Calculated properties

N on Si's site near the interface of pseudomorphic Si0.75Ge0.25 on Si(001) (3.7 Å into the Si from interface 1, at a site bonded to 4 Si) was studied in TASK (remark: one site in one model; shallow levels aren't counted), where its stable charge state q at E_F = E_V (Si0.75Ge0.25) equals 0.00 e and its most stable defect charge when the Fermi energy is at the bottom of the Si0.75Ge0.25 conduction band equals -1 e. a near-interface Si vacancy, HfO2/SiO2 on (001) Si0.75Ge0.25 strained to the Si lattice (1.6 Å into the Si0.75Ge0.25 from interface 4, the lower (001) face of Si0.75Ge0.25 against SiO2, at a site bonded to 4 Si) was studied in r2SCAN (remark: one site in one model; shallow levels aren't counted; includes a wider rearrangement of the stack), where its stable charge state q at E_F = E_V (Si0.75Ge0.25) equals 0.00 e and its most stable defect charge when the Fermi energy is at the bottom of the Si0.75Ge0.25 conduction band equals -1 e.